Calculated properties

## amorphous SiO2 with 4.1 OH per nm², reaction O-H* + Si(nPr)Cl3 → O-SiCl3* + C3H8 (first ligand exchange), 1.45 nm² cell
r2SCAN+rVV10 results
remark: one patch of a glass that a learned potential made
H-C distance at the transition state (a bond that the reaction forms): 1.45 Å
Si-O distance at the transition state (a bond that the reaction forms): 1.78 Å
O-H distance at the transition state (a bond that the reaction breaks): 1.14 Å
Si-C distance at the transition state (a bond that the reaction breaks): 2.10 Å
lower bound on the transition state's imaginary frequency: 1125 cm-1

## AlN, Fe at the Al position (Fe_Al), uncharged, 5 unpaired electrons per defect, mean over crystal directions
PBEsol (partly with r2SCAN force constants) + T-matrix and Boltzmann transport results
remark: the same calculation in r2SCAN missed its lab check; leaves out scattering by the defect's spin or reorientation
threshold defect concentration (lowering the lattice thermal conductivity at 300 K by 10%): 9e+18 cm⁻³
threshold defect concentration (lowering the lattice thermal conductivity at 300 K by 50%): 1.5e+20 cm⁻³

## clean Ru(0001) surface, reaction [C4H9S]* + AlMe3 → Me* + [C4H9S]AlMe2* (AlMe3 = trimethylaluminium) at a full inhibitor layer of butanethiol (bound by BuSH → C4H9S* + ½ H2; 5.7 per nm²), less one molecule per cell,, lateral cell area: 1.57 nm²
r2SCAN+rVV10 results
reacting Al-S distance at the transition state: 2.96 Å
reacting Al-C distance at the transition state: 2.47 Å
reacting C-Ru distance at the transition state: 3.46 Å
reacting S-Ru distance at the transition state: 2.38 Å

## oxygen vacancy point defect in non-crystalline Ga2O3, 180-atom supercell, sample 4
HSE06 results
remark: a learned potential made the glass; not checked against measurements; the RPA puts such levels lower in energy; corrected for the glass's own relaxation
transition level below conduction band (+2/0, between each charge's most stable site): 0.32 eV